Ho2IrGe(10-1) surface in P21/m, no. 11 by RPBE → adsorption energy of OH by RPBE -1.36 eV